DFT results

TM predicts that ZrAgGa2 [No. 123] has a volume of 17 Å³ per atom.
RS-DDH predicts that ordered LiNaSe0.5Te0.5 [No. 99] has a calculated band gap of 2.6 eV.
OFR2 gives Pb4SnS4Se [No. 166] a volume of 26 Å³ per atom.
HSEsol+SOC gives ordered Hf0.5Ti0.5NiSi4 [No. 10] a calculated band gap of 0.0 eV.
HLE17 gives MgP2 [No. 98] a direction-averaged hole mass mh (harmonic mean) of 0.513 m₀.
HSE predicts that MgSc2Sn [No. 123] has a heat of formation of -0.4 eV/atom.
GGA-PBEsol gives CaPdBi2O6 [No. 146] a G_Hill of 36.55 GPa, a VRH Young's modulus of 98.10 GPa, a second-order elastic constant C11 of 175.2 GPa, a second-order elastic constant C12 of 118.0 GPa and a second-order elastic constant C13 of 70.24 GPa.
GGA-PBEsol predicts that HfZrCoNi [Amm2] (+1% biaxial strain in the (001) plane) (remark: without LO-TO splitting) has a highest-frequency Γ mode without LO–TO splitting of 221 1/cm.
HSE predicts that YCo2GeAs [No. 42] has a net spin moment of 0.4 Bohr magnetons per atom.
GGA-PBEsol predicts that Al5N2PAs2 [No. 160] has a heat of formation of -0.5 eV/atom.
r²SCAN gives Pb6HgSe7 [No. 139] (remark: without LO-TO splitting) a highest-frequency Γ mode without LO–TO splitting of 178 1/cm.
rSCAN predicts that SnSi7 [P-4m2] (+1.2% biaxial strain in the (001) plane) has a strain energy Es of 3.055 meV atom⁻¹ and a mean biaxial stress (tension positive) of 1.875 GPa.
PBEsol+SOC gives MnIrCoGe [F-43m] (at 12 GPa) a net spin moment of 1.2 Bohr magnetons per atom.
LDA predicts that MgCdSi2Sb2As2 [C2] has a heat of formation of -0.1 eV/atom.
optB88-vdW predicts that K2AgAuTe2 [No. 187] (remark: without LO-TO splitting) has a highest-frequency Γ mode without LO–TO splitting of 142 1/cm.
r²SCAN predicts that La2LuAlO6 [No. 148] has a min. optical phonon freq. at Γ (imag. as negative) of 58.42 1/cm.
rVV10 gives hafnium triselenide [No. 11] (-1.5% biaxial strain in the (001) plane) a min. optical phonon freq. at Γ (imag. as negative) of 39.70 1/cm.
TASK gives ordered Ba0.75Ca0.25Se [No. 123] a conduction-band effective mass of 0.45 m₀.
HISS predicts that CsSrBiBr6 [No. 149] (+1.6% biaxial strain in the (11-20) plane) has a calculated direct band gap of 4.843 eV.
BEEF-vdW predicts that Au2ZnSnTe4 [No. 121] has a volume of 34 Å³ per atom.
AM05 gives MnCo2Al [No. 225] a volume of 11 Å³ per atom.
HSE gives Ga2AlN2Sb [No. 8] a heat of formation of -0.3 eV/atom.
GGA-PBEsol gives BaAg3Si [No. 160] a min. optical phonon freq. at Γ (imag. as negative) of -25.86 1/cm.
GGA-PBEsol predicts that Rb2Ag2SeTe [P-6m2] (-2% biaxial strain in the (10-10) plane) has a volume of 30 Å³ per atom.